{"formula": "niobium arsenide", "sg": "I41md", "case": "freestanding 2.95 nm (001) film, ordered adsorption of 8.3 O atoms per nm² on the top Nb face of an asymmetrically terminated film 20 atomic layers thick, current flow at 300 K along the in-plane <100> direction that conducts less, from projections on atom-centered spheres", "xc": "r²SCAN", "share of the ballistic conductance carried by surface states (over 75% of their weight within 5 Å of the surface) [%]": 61}
{"formula": "copper dialuminide", "sg": "I4/mcm", "case": "freestanding 3.11 nm (110) film, 29-layer slab, Al-terminated on both sides, outermost Al–Al interlayer spacing 1.35 Å before relaxation, ordered N adlayer on the top surface at 4.9 atoms/nm², transport along [001] at 300 K, projected onto atomic spheres", "xc": "r²SCAN", "share of the ballistic conductance carried by surface states (over 75% of their weight within 5 Å of the surface) [%]": 1}